Calculated properties

## Ge6Sb3As (R3m)
HSE06+D3 results
density: 5.91 g/cc
energy relative to competing phases: 92 meV per atom

## ZrSn3O8 (Pmn21)
r2SCAN meta-GGA results
density: 6.48 g/cc
energy relative to competing phases: 18 meV per atom
cohesive energy: 5.50 eV per atom

## rhombohedral WAl₆La₄Sr₄SiO₂₄ (R3, #146)
r2SCAN meta-GGA results
density: 6.29 g/cc
energy relative to competing phases: 52 meV per atom
cohesive energy: 6.48 eV per atom

## hexagonal bismuth indium sulfide (BiInS₂) (P6₃/mcm, #193)
DFT (PBEsol) results
density: 6.24 g/cc
energy relative to competing phases: 17 meV per atom